First-principles data

With r²SCAN+rVV10, we obtain for the band of the skeletal bend at CH bonded to two C and Ir (mixed with the antisymmetric Ir-C stretch of CH bonded to two C and Ir; skeletal bend at Ir bonded to four C and O; the 4th highest in wavenumber of 4 such; one mode per cell) at the reacting site after the step O-H* + Ir(MeCp)(chd) → O-Ir(chd)* + MeCpH (chd = 1,3-cyclohexadiene) on (101)-oriented alpha-cristobalite SiO₂ with 4.9 Q3 Si-OH surface sites per nm² (1.6 nm² cell) (remark: the product may have lower forms) a share of the named motion in the band of 40 %.
Calculations on the band of the bend of SiH bonded to three Ru (mixed with the antisymmetric stretch of H bonded to Ru and Si; symmetric stretch of H bonded to Ru and Si; the highest in wavenumber of 3 such; one mode per cell) at the reacting site before the step Cl* + SiH3* → SiH3Cl (earlier: SiH3Cl dissociates at its bond to Cl) on bare Ru(0001) (1.0 nm² cell) with r²SCAN+rVV10 yield a share of the named motion in the band of 42 %.
Calculations on the band of the skeletal bend at Si bonded to two C, N and O (mixed with the skeletal bend at Hf bonded to N and six O; the lower in wavenumber of 2 such; one mode per cell) at the reacting site after the step SiMe2(NMe2)2 → SiMe2(NMe2)* + NMe2* on clean (1̄11) surface of HfO₂ in the monoclinic phase (1.3 nm² cell) with r²SCAN+rVV10 (remark: the product may have lower forms; less sure, as it couples to atoms that were held) yield a share of the named motion in the band of 45 %.
With r²SCAN+rVV10, we obtain for the band of the bend of NH bonded to two Si (the lower in wavenumber of 2 such; 2 modes per cell) at the reacting site before the step N-H* + MoF6 → N-MoF5* + HF on β-Si₃N₄(0001) (NH₂: 6.0 nm⁻², NH: 6.0 nm⁻²) (1.5 nm² cell) (remark: other bonds also changed, which the equation doesn't show) a share of the named motion in the band of 69 %.